Calculated properties

According to r²SCAN, a beryllium-for-cobalt substitution in tetragonal Co₂B (dicobalt boride) (space group I4/mcm) (1 in 16) has a substitutional energy of -0.09 eV.
At the r2SCAN+rVV10 level, Zr substituting for Ti in TiRh5 (space group Cmmm) (1 in 6) shows a substitutional energy of 0.02 eV.
At the HSE06 level, a vanadium-for-magnesium substitution in chalcopyrite magnesium germanium phosphide (1 in 8) (remark: doubtful: it includes the strain energy of another functional's geometry) shows a substitutional energy of 0.78 eV.
At the r2SCAN+rVV10 level, a silver-for-nickel substitution in L12 Ni₃Sn (1 in 24) shows a substitutional energy of 0.88 eV.
At the HSE06 level, a boron-for-carbon substitution in rhombohedral Sc₅C (space group R-3m) (1 in 4) shows a substitutional energy of 1.55 eV.
According to MS-PBEl, a sulfur-for-tellurium substitution in rhombohedral Pd₂Te₃ (space group R-3c) (1 in 18) (remark: doubtful: it includes the strain energy of another functional's geometry) has a substitutional energy of 0.71 eV.
According to SevenNet-0 (machine-learned potential), a substitutional gallium dopant in hexagonal close-packed nickel (1 in 36) has a substitutional energy of -1.12 eV.
At the PET-OMat-S (machine-learned potential) level, an antimony-for-sulfur substitution (next to 1 Cr, 2 Ga and 1 Mg) in orthorhombic MgCrGaS₄ (space group Imma) (1 in 16) shows a substitutional energy of 2.71 eV.
At the vdW-DF-C09 level, an arsenic-for-sulfur substitution (site 2 of 2) in trigonal Hf₂TaS₄Se₂ (space group P-3m1) (1 in 16) (remark: doubtful: it includes the strain energy of another functional's geometry) shows a substitutional energy of 2.78 eV.
At the PBEsol level, Cd substituting for Zn in defect chalcopyrite ZnGa2Se4 (space group I-4) (1 in 5) shows a substitutional energy of 0.23 eV.
According to r2SCAN+rVV10, F substituting for O in La4MnOS6 (space group P63mc) (1 in 4) (remark: not the ground state) has a substitutional energy of 0.76 eV.
At the PET-MAD-S 1.6 (machine-learned potential) level, a scandium-for-magnesium substitution (site 2 of 2) in clinopyroxene magnesium metagermanate (1 in 8) shows a substitutional energy of -1.37 eV.
According to vdW-DF2, a phosphorus-for-selenium substitution (site 1 of 2) in monoclinic Ag₂Ga₂Se₃Te (space group C2) (1 in 12) has a substitutional energy of 1.20 eV.
According to PET-OMat-S (machine-learned potential), Ni substituting for Pt (next to 8 Al and 4 Pt) in MnPt3Al2 (space group P4/mmm) (1 in 12) has a substitutional energy of 0.57 eV.
At the PBEsol level, V substituting for Nb in LiNbTe2 (space group P63/mmc) (1 in 8) shows a substitutional energy of 0.69 eV.
According to r2SCAN+D3(BJ)-ATM, I substituting for Se in WMoS3Se (space group P-3m1) (1 in 6) has a substitutional energy of 1.84 eV.
According to PET-OMat-S (machine-learned potential), Sc substituting for Zr (site 1 of 2) in ZrCuGa (space group P-6m2) (1 in 12) has a substitutional energy of -0.07 eV.
At the MACE-MPA-0 (machine-learned potential) level, a hafnium-for-lanthanum substitution in orthorhombic LaRh₂P₂ (space group Cmme) (1 in 6) shows a substitutional energy of 1.89 eV.
At the LDA level, a tellurium-for-sulfur substitution (site 2 of 3) in monoclinic Ta₂PdS₆ (space group C2/m) (1 in 18) (remark: doubtful: it includes the strain energy of another functional's geometry) shows a substitutional energy of 1.25 eV.
At the PBEsol level, an aluminum-for-gallium substitution (next to 1 As and 3 Sb) in trigonal InGa₃As₃Sb (space group P3m1) (1 in 12) shows a substitutional energy of -0.03 eV.
At the r2SCAN+SOC level, Zn substituting for Mg in Sr2Mg2SiGe (space group P4mm) (1 in 8) (remark: doubtful: it includes the strain energy of another functional's geometry) shows a substitutional energy of 0.35 eV.
According to optB86b-vdW, Rh substituting for In in In2Si2O7 (space group C2/m) (1 in 8) (remark: doubtful: it includes the strain energy of another functional's geometry) has a substitutional energy of 3.29 eV.
According to r2SCAN+SOC, a lutetium-for-lanthanum substitution in cubic SrLaAuIn (space group F-43m) (1 in 8) has a substitutional energy of 0.36 eV.
At the N12 level, an yttrium-for-lutetium substitution in tetragonal LuPt₂Si₂ (space group P4/nmm) (1 in 8) (remark: doubtful: it includes the strain energy of another functional's geometry) shows a substitutional energy of -0.34 eV.